crystal; space group; system; functional; remark; result
AuGa2LaRu; P4/nmm, tetragonal; -; HSEsol; -; DOS within ~0.2 eV of E_F 0.559 states/eV per atom
Co2CuO4Pt; P2/m, monoclinic; -; WC; -; DOS within ~0.2 eV of E_F 0.356 states/eV per atom
In5SbAs4; I4/mmm; -; DFT-HSE06; -; computed band gap 0.00 eV
FeMn2Pt9; P-3m1, trigonal; -; DFT (LDA); -; magnetic moment per atom 1.07 μB/atom
Ir2CdGa; Fm-3m; -; DFT (LDA); -; "DOS within ~0.2 eV of E_F 0.277 states/eV per atom; mean Fermi velocity ⟨v_F⟩ 8.533 10⁵ m/s; G_H 63.57 GPa; aggregate Young's modulus Y (VRH) 175.0 GPa; elastic stiffness constant C11 312.3 GPa; elastic stiffness constant C12 198.5 GPa"
In8P3Sb5; Cm, monoclinic; ordered Cm structure with 42% unlike-atom pairs; PET-OMat-S (machine-learned potential); -; E_rel (reference: Cm ordering, 54% unlike pairs) 5.059 meV per atom
Bi2O6U; P-3m1, trigonal; -; HISS; -; computed band gap 3.27 eV
Al2As2Sr; R-3m, rhombohedral; -; DFT-HSE06; -; computed smallest direct gap 1.206 eV
Ga4Al4Se7S; P3m1; -; rVV10; -; minimum optical phonon frequency ω_min at the Γ point (imaginary modes negative) 13.17 cm-1
La2SiZn; P4/mmm, tetragonal; -; DFT (LDA); doubtful; DOS within ~0.2 eV of E_F 0.580 states/eV per atom
BaLaO6SrTa; Cm, monoclinic; +3% [001] uniaxial strain, lateral dimensions fixed; DFT-HSE06; doubtful; directional harmonic mean hole mass ⟨1/m_h*⟩⁻¹ 2.921 m0
NbMoB; Cmcm; -; DFT-r2SCAN; -; volume per atom 12.9 A^3/atom
AgMoRu5W; Amm2, orthorhombic; -; DFT-r2SCAN; -; longest center-to-vertex distance in the Ru coordination polyhedron 2.848 Å
Ag6Co3Cu6Ru; Pm, monoclinic; ε_[100] = +0.5%, uniaxial; PET-OMat-S (machine-learned potential); -; "ΔE vs. the undeformed cell 0.125 meV per atom; uniaxial stress σ (positive in tension) 0.579 GPa"
MgCdSe2; P4/mmm; -; HISS; -; B_0 71 GPa
AuZn2; Immm; -; LDA (VWN); -; "DOS within ~0.2 eV of E_F 0.256 states/eV per atom; mean Fermi velocity ⟨v_F⟩ 11.96 10⁵ m/s"
GaSeTeTl; P-6m2, hexagonal; -3% (0001) biaxial strain; r²SCAN+D3(BJ); -; "a 3.947 Å; c 17.37 Å; density ρ 6.809 g/cm³; mean nearest-neighbor separation 2.662 Å; minimum first-shell coordination distance d_min of Ga 2.438 Å; longest center-to-vertex distance in the Ga coordination polyhedron 2.517 Å"
BrIrTe; Pmmn, orthorhombic; -; rVV10; -; "DOS within ~0.2 eV of E_F 0.219 states/eV per atom; G_H 23.80 GPa; aggregate Young's modulus Y (VRH) 59.84 GPa; VRH Poisson's ratio 0.257"
CGe6Si5; P3m1, trigonal; ε_[0001] = -1.5%, uniaxial; SOGGA; -; volume per atom 19.4 A^3/atom
Pt7Ta; I4/mmm, tetragonal; -; mBEEF; doubtful; DOS within ~0.2 eV of E_F 0.806 states/eV per atom
C10H14O4Pt; P-1; -; HISS; doubtful; m_e* 2.61 m0
Ag4CdHgS4Se4Sn2; P1, triclinic; under 1 GPa; DFT-r2SCAN; -; volume per atom 25.8 A^3/atom
BC2Sc2Ta2; P1, triclinic; -; vdW-DF-cx; doubtful: it includes the strain energy of another functional's geometry; enthalpy of formation -0.58 eV atom⁻¹
V2W7; P-3m1, trigonal; -; DFT-PBEsol; -; volume per atom 15.1 A^3/atom